Simulation summary

Crystal	Space group	System	Theory	Remark	Result
monoclinic Mn2CoS3O3	Cm	-	PBEsol+DMFT	-	largest local d moment surviving at long times in the paramagnet 3.119 μB; highest instantaneous on-site magnetic moment of the d electrons 3.357 μB
tetragonal ordered Si0.5Sn0.5	P4322	(001) slab, hydrogen-terminated film, 4.5 Å thick	vdW-DF-cx	-	IP 5.51 eV
rhombohedral ZrTiV2N4	R3m	Ni-for-vanadium substitution (Ni_{V}) (site 1 of 4), 25% Ni doping	GGA-PBEsol	-	lattice parameter a 3.019 Å; unit cell dimension c 57.84 Å; average distance from the dopant site to its 6 nearest neighbors 2.120 Å; change in average atomic volume 0.506 %
TiSiC2	P63mc	Sb substituting for Si, 1 in 8	r²SCAN	doubtful	ΔE_sub 2.96 eV
triclinic Bi4Sb2Se9	P-1	-	TM	doubtful: it includes the strain energy of another functional's geometry	formation energy referenced to the R-3m phases of Bi2Se3 and Sb2Se3 -1.784 meV/atom
Sc2LiGa2	P4/mbm	-	GAM	doubtful: it relaxed to a cell whose proportions differ from the given one's by over 8%	volume per atom 19.5 A^3/atom
rhombohedral Ba2PI	R-3m	-	HSE	-	volume per atom 40.7 A^3/atom
cubic Ti4Fe4CoIr3In4	P-43m	-	OFR2	doubtful: it includes the strain energy of another functional's geometry	formation energy from the elements -0.29 eV per atom